{"formula": "VFe2O4F2", "sg": "P42/mnm, No. 136", "xc": "r²SCAN+U", "largest altermagnetic splitting between spin-up and spin-down bands [eV]": 0.73, "mean altermagnetic band splitting [eV]": 0.028, "stabilization energy of the best altermagnetic state over the best non-altermagnetic state [meV per magnetic atom]": 0.7}
{"formula": "CoIBr", "sg": "I212121, No. 24", "xc": "r²SCAN+U+rVV10", "largest altermagnetic splitting between spin-up and spin-down bands [eV]": 0.53, "mean altermagnetic band splitting [eV]": 0.083, "stabilization energy of the best altermagnetic state over the best non-altermagnetic state [meV per magnetic atom]": 6.3}
{"formula": "perovskite MnNaF3", "xc": "r²SCAN+U+rVV10", "largest altermagnetic splitting between spin-up and spin-down bands [eV]": 0.02, "mean altermagnetic band splitting [eV]": 0.002, "stabilization energy of the best altermagnetic state over the best non-altermagnetic state [meV per magnetic atom]": 3.5}
{"formula": "MnMgBrCl3", "sg": "Cc, No. 9", "xc": "r²SCAN+U+rVV10", "largest altermagnetic splitting between spin-up and spin-down bands [eV]": 0.41, "mean altermagnetic band splitting [eV]": 0.064, "stabilization energy of the best altermagnetic state over the best non-altermagnetic state [meV per magnetic atom]": 3.1}
{"formula": "FeCaOSe", "sg": "Cmc21, No. 36", "xc": "r²SCAN", "largest altermagnetic splitting between spin-up and spin-down bands [eV]": 0.08, "mean altermagnetic band splitting [eV]": 0.008, "stabilization energy of the best altermagnetic state over the best non-altermagnetic state [meV per magnetic atom]": 1.4}
{"formula": "K3CuMn2Te4", "sg": "Cm", "xc": "r²SCAN", "largest altermagnetic splitting between spin-up and spin-down bands [eV]": 0.42, "mean altermagnetic band splitting [eV]": 0.078, "stabilization energy of the best altermagnetic state over the best non-altermagnetic state [meV per magnetic atom]": 0.3}
{"formula": "MnKHO", "sg": "Cc, No. 9", "xc": "r²SCAN+rVV10", "largest altermagnetic splitting between spin-up and spin-down bands [eV]": 0.36, "mean altermagnetic band splitting [eV]": 0.077, "stabilization energy of the best altermagnetic state over the best non-altermagnetic state [meV per magnetic atom]": 11.5}
{"formula": "VNaCl3", "sg": "Pnma, No. 62", "xc": "r²SCAN+rVV10", "largest altermagnetic splitting between spin-up and spin-down bands [eV]": 0.03, "mean altermagnetic band splitting [eV]": 0.004, "stabilization energy of the best altermagnetic state over the best non-altermagnetic state [meV per magnetic atom]": 0.9}
{"formula": "CoMoO5P", "sg": "C2/c, No. 15", "xc": "r²SCAN+U", "largest altermagnetic splitting between spin-up and spin-down bands [eV]": 0.57, "mean altermagnetic band splitting [eV]": 0.141, "stabilization energy of the best altermagnetic state over the best non-altermagnetic state [meV per magnetic atom]": 12.9}
{"formula": "BaMn2SbP", "sg": "I4mm", "xc": "r²SCAN", "largest altermagnetic splitting between spin-up and spin-down bands [eV]": 0.38, "mean altermagnetic band splitting [eV]": 0.116, "stabilization energy of the best altermagnetic state over the best non-altermagnetic state [meV per magnetic atom]": 16.3}
{"formula": "MoBrF2", "sg": "I41/amd, No. 141", "xc": "r²SCAN+U", "largest altermagnetic splitting between spin-up and spin-down bands [eV]": 0.52, "mean altermagnetic band splitting [eV]": 0.092, "stabilization energy of the best altermagnetic state over the best non-altermagnetic state [meV per magnetic atom]": 13.1}
{"formula": "FeMn2Cl6", "sg": "Pbcn, No. 60", "xc": "r²SCAN+U+rVV10", "largest altermagnetic splitting between spin-up and spin-down bands [eV]": 0.05, "mean altermagnetic band splitting [eV]": 0.005, "stabilization energy of the best altermagnetic state over the best non-altermagnetic state [meV per magnetic atom]": 10.3}
{"formula": "MnHgAgI5", "sg": "P21, No. 4", "xc": "r²SCAN+rVV10", "largest altermagnetic splitting between spin-up and spin-down bands [eV]": 0.16, "mean altermagnetic band splitting [eV]": 0.018, "stabilization energy of the best altermagnetic state over the best non-altermagnetic state [meV per magnetic atom]": 0.5}
{"formula": "ramsdellite MnO2", "sg": "Pnma", "xc": "r²SCAN+U", "largest altermagnetic splitting between spin-up and spin-down bands [eV]": 0.24, "mean altermagnetic band splitting [eV]": 0.028, "stabilization energy of the best altermagnetic state over the best non-altermagnetic state [meV per magnetic atom]": 7.1}
{"formula": "MnNi2F6", "sg": "P-421m, No. 113", "xc": "r²SCAN+U", "largest altermagnetic splitting between spin-up and spin-down bands [eV]": 0.21, "mean altermagnetic band splitting [eV]": 0.056, "stabilization energy of the best altermagnetic state over the best non-altermagnetic state [meV per magnetic atom]": 0.9}
{"formula": "TlCrCl3", "sg": "C2/c", "xc": "r²SCAN+U", "largest altermagnetic splitting between spin-up and spin-down bands [eV]": 0.10, "mean altermagnetic band splitting [eV]": 0.032, "stabilization energy of the best altermagnetic state over the best non-altermagnetic state [meV per magnetic atom]": 0.0}
{"formula": "FeTiO3", "sg": "Cc", "xc": "r²SCAN+U", "largest altermagnetic splitting between spin-up and spin-down bands [eV]": 0.07, "mean altermagnetic band splitting [eV]": 0.019, "stabilization energy of the best altermagnetic state over the best non-altermagnetic state [meV per magnetic atom]": 1.7}
{"formula": "KCuRuF7", "sg": "C2/c", "xc": "r²SCAN", "largest altermagnetic splitting between spin-up and spin-down bands [eV]": 0.34, "mean altermagnetic band splitting [eV]": 0.062, "stabilization energy of the best altermagnetic state over the best non-altermagnetic state [meV per magnetic atom]": 1.5}
{"formula": "TiFe2O5", "sg": "Cc, No. 9", "xc": "r²SCAN+U", "largest altermagnetic splitting between spin-up and spin-down bands [eV]": 0.20, "mean altermagnetic band splitting [eV]": 0.053, "stabilization energy of the best altermagnetic state over the best non-altermagnetic state [meV per magnetic atom]": 31.9}
{"formula": "Co2(PO4)F", "sg": "I41/amd", "xc": "r²SCAN+rVV10", "largest altermagnetic splitting between spin-up and spin-down bands [eV]": 0.58, "mean altermagnetic band splitting [eV]": 0.105, "stabilization energy of the best altermagnetic state over the best non-altermagnetic state [meV per magnetic atom]": 5.4}
{"formula": "MnLiCl3", "sg": "R3c, No. 161", "xc": "r²SCAN", "largest altermagnetic splitting between spin-up and spin-down bands [eV]": 0.06, "stabilization energy of the best altermagnetic state over the best non-altermagnetic state [meV per magnetic atom]": 13.9}
{"formula": "Mn2KAsS", "sg": "I4mm, No. 107", "xc": "r²SCAN+rVV10", "largest altermagnetic splitting between spin-up and spin-down bands [eV]": 0.82, "mean altermagnetic band splitting [eV]": 0.358, "stabilization energy of the best altermagnetic state over the best non-altermagnetic state [meV per magnetic atom]": 3.6}
{"formula": "Fe2O5P", "sg": "I41md, No. 109", "xc": "r²SCAN", "largest altermagnetic splitting between spin-up and spin-down bands [eV]": 0.54, "mean altermagnetic band splitting [eV]": 0.198}
{"formula": "Rh2O3(II)-type Fe2O3", "xc": "r²SCAN+U", "largest altermagnetic splitting between spin-up and spin-down bands [eV]": 0.27, "mean altermagnetic band splitting [eV]": 0.043, "stabilization energy of the best altermagnetic state over the best non-altermagnetic state [meV per magnetic atom]": 44.3}